Q: What does PBEsol give for Ti in an interstitial position complexed with a Co vacancy defect (Tiᵢ–Vac(Co)) in cubic cobalt disilicide [Fm-3m] (in a hole beside the vacant site) (remark: not checked against measurements; probably only metastable against splitting into two defects)?
A: The formation energy relative to that of off-center Ti on Co's site is -1.09 eV, the relative formation energy of Ti (most stable site = 0) under extreme Co-rich conditions, at which a native defect forms at no energy cost is 1.50 eV, the relative formation energy of Ti (most stable site = 0) under extreme Si-rich conditions, at which a native defect forms at no energy cost is 0.64 eV and the relative formation energy of Ti (most stable site = 0) at chemical potentials midway between the two limits is 1.07 eV.